## triclinic Li5NbSi2O9 in P1
DFT (r2SCAN) results
magnetic moment: 0.0 μ_B/atom

## trigonal ScSiBr in P-3m1
DFT (PBE) results
magnetic moment: 0.0 μ_B/atom

## tetragonal NiCuZn in I4mm
DFT (r2SCAN) results
magnetic moment: 0.0 μ_B/atom

## tetragonal Bi2O2ICl in P4mm
r²SCAN+D4 results
magnetic moment: 0.0 μ_B/atom

## tetragonal WOI4 in I4/m
r²SCAN+rVV10 results
magnetic moment: 0.0 μ_B/atom

## LaBiTa2O8 in C2
r²SCAN+rVV10 results
magnetic moment: 0.0 μ_B/atom

## orthorhombic SnPO3F in Pnma
r²SCAN+rVV10 results
magnetic moment: 0.0 μ_B/atom

## β-BiTaO4
hybrid DFT (HSE06) results
magnetic moment: 0.0 μ_B/atom

## cubic ErTl in Pm-3m
DFT (r2SCAN) results
remark: 4f moments left out
magnetic moment: 0.0 μ_B/atom

## MgF2 in I4/m
r²SCAN+rVV10 results
magnetic moment: 0.0 μ_B/atom

## LaYRh6H2 in Fm-3m
DFT (r2SCAN) results
magnetic moment: 0.0 μ_B/atom

## rhombohedral Li3TlCl6 in R3
r²SCAN+rVV10 results
magnetic moment: 0.0 μ_B/atom

## hexagonal LaCuP in P63/mmc
r²SCAN+rVV10 results
magnetic moment: 0.0 μ_B/atom

## trigonal MgGa2As2Se4 in P-3m1
optB86b-vdW results
magnetic moment: 0.0 μ_B/atom

## tetragonal Li2CaMg2Cd5 in P4/mmm
DFT (PBEsol) results
magnetic moment: 0.0 μ_B/atom

## cubic KSbTe2 in Fd-3m
r²SCAN+rVV10 results
magnetic moment: 0.0 μ_B/atom

## tetragonal LiAlBr4 in I-4
DFT (r2SCAN) results
magnetic moment: 0.0 μ_B/atom

## monoclinic Ga3I2Br in Cm
r²SCAN+rVV10 results
magnetic moment: 0.0 μ_B/atom

## tetragonal KTa2Nb2O6 in P4/mmm
DFT (r2SCAN) results
magnetic moment: 0.0 μ_B/atom

## MgCd3Se4 in P-43m
r²SCAN+rVV10 results
magnetic moment: 0.0 μ_B/atom

## monoclinic RaB2S4 in C2/c
r²SCAN+rVV10 results
magnetic moment: 0.0 μ_B/atom

## DyCu2In in Fm-3m
DFT (r2SCAN) results
remark: 4f moments left out
magnetic moment: 0.0 μ_B/atom

## Zr2Co3Ni in R-3m
DFT (r2SCAN) results
magnetic moment: 0.6 μ_B/atom

## orthorhombic Ba2IrGa in Amm2
DFT (r2SCAN) results
magnetic moment: 0.0 μ_B/atom